{"compound": "C5H4C2H5 adsorbate layer on the molybdenum (110) surface", "system": "slab cell with a surface area of 1.12 nm²", "method": "RPBE//rev-vdW-DF2", "remark": "not checked against measurements; at best metastable in rev-vdW-DF2; a forced packing, past saturation", "adlayer formation energy per adsorbate at 4.5/nm², with gaseous CH4 and H2 as reference states [eV]": 8.65}
{"compound": "C/Ru(10-15) adlayer system with atomic C", "system": "slab cell with a surface area of 1.35 nm²", "method": "optB88-vdW//rev-vdW-DF2", "remark": "lies above a mixture of thinner and denser layers in rev-vdW-DF2", "adlayer formation energy per adsorbate at 5.9/nm², with gaseous CH4 and H2 as reference states [eV]": 1.36}
{"compound": "NH adlayer on the Si-terminated (10-11) surface of hexagonal MoSi2", "system": "slab cell with a surface area of 1.07 nm²", "method": "rev-vdW-DF2", "remark": "not checked against measurements; the surface itself rearranges; lies above a mixture of thinner and denser layers in rev-vdW-DF2", "adlayer formation energy per adsorbate at 14.1/nm², with gaseous NH3 and H2 as reference states [eV]": -0.39}
{"compound": "an adlayer of SiH on Rh(211)", "system": "1.07 nm² cell", "method": "r2SCAN+rVV10//rev-vdW-DF2", "remark": "the slab's lower magnetic state isn't used", "adlayer formation energy per adsorbate at 15.0/nm², with gaseous SiH4 and H2 as reference states [eV]": -1.56}
{"compound": "Cl* adlayer on C54-TiSi2(131) (Si/Ti termination, a < b < c)", "system": "slab cell with a surface area of 1.11 nm²", "method": "rev-vdW-DF2", "remark": "not checked against measurements", "integral formation energy per adsorbate at 0.9 nm⁻², referred to gaseous Cl2 [eV]": -2.87, "integral formation energy per adsorbate at 3.6 nm⁻², referred to gaseous Cl2 [eV]": -2.66, "integral formation energy per adsorbate at 5.4 nm⁻², referred to gaseous Cl2 [eV]": -2.49, "integral formation energy per adsorbate at 9.0 nm⁻², referred to gaseous Cl2 [eV]": -2.06, "integral formation energy per adsorbate at 10.0 nm⁻², referred to gaseous Cl2 [eV]": -1.95}
{"compound": "adsorbed NH2 on the Co/Si-terminated (110) surface of CoSi2", "system": "slab cell with a surface area of 1.21 nm²", "method": "r2SCAN+rVV10//rev-vdW-DF2", "remark": "not checked against measurements; the surface itself rearranges; at best metastable in rev-vdW-DF2", "adlayer formation energy per adsorbate at 14.0/nm², with gaseous NH3 and H2 as reference states [eV]": -0.32}
{"compound": "an adlayer of SiF on Ir(111)", "system": "1.03 nm² cell", "method": "r2SCAN+rVV10//rev-vdW-DF2", "remark": "at best metastable in rev-vdW-DF2; lies above a mixture of thinner and denser layers in rev-vdW-DF2", "ΔEf per adsorbate at θ = 13.6 nm⁻² (ref. HF(g), SiH4(g), H2(g)) [eV]": -2.26}